Simulation summary

PBEsol on HSE06 geometries run on baddeleyite-type hafnium dioxide, Al(Hf)-W(Hf), charge 0, spin 1/2, about C1 symmetry, nucleus: O with 1 W at 1.96 Å and 2 Hf at 2.13 to 2.17 Å, 1.96 Å from the atom with the most spin finished: isotropic part of the ¹⁷O hyperfine tensor = 1.92 MHz, axial component of the ¹⁷O hyperfine tensor, (A∥ − A_iso)/2 = -6.99 MHz, ¹⁷O NQCC = -3.27 MHz, Voronoi atomic spin population ρ = 0.051 electrons
PBEsol on HSE06 geometries run on α-aluminium oxide (space group R-3c, no. 167), Re(Al), charge -1, spin 1/2, about C1 symmetry, nucleus: O with 3 Al at 1.79 to 1.94 Å and 1 Re at 2.08 Å, 2.08 Å from the atom with the most spin finished: isotropic part of the ¹⁷O hyperfine tensor = 2.96 MHz, axial component of the ¹⁷O hyperfine tensor, (A∥ − A_iso)/2 = -6.03 MHz, ¹⁷O NQCC = 2.36 MHz, Voronoi atomic spin population ρ = 0.056 electrons
r2SCAN on HSE06 geometries run on baddeleyite (zirconium oxide), Sc(Zr)-Ta(Zr), charge -1, spin 1/2, about C1 symmetry, nucleus: O with 1 Ta at 2.02 Å and 2 Zr at 2.09 to 2.15 Å, 2.02 Å from the atom with the most spin (remark: in a test radical the isotropic part was over 25% off the all-electron value) finished: isotropic part of the ¹⁷O hyperfine tensor = 0.88 MHz, axial component of the ¹⁷O hyperfine tensor, (A∥ − A_iso)/2 = -2.19 MHz
HSE06 hybrid DFT run on ordered Hf0.5Zr0.5O2 (space group Pc, no. 7), Sr(Hf), polar orthorhombic phase, Hf and Zr in alternate (001) planes, charge -1, spin 1/2, about C1 symmetry, nucleus: O with 1 Hf at 2.08 Å, 1 O at 2.08 Å, 1 Zr at 2.10 Å and 1 Sr at 2.34 Å, with the most spin (remark: this charge is never the stable one) finished: isotropic part of the ¹⁷O hyperfine tensor = -54.8 MHz, axial component of the ¹⁷O hyperfine tensor, (A∥ − A_iso)/2 = -96.7 MHz, ¹⁷O NQCC = -10.0 MHz, EFG asymmetry (V_xx − V_yy)/V_zz = 0.38, Voronoi atomic spin population ρ = 0.599 electrons, s-orbital spin population in the atom's PAW sphere = 0.011 electrons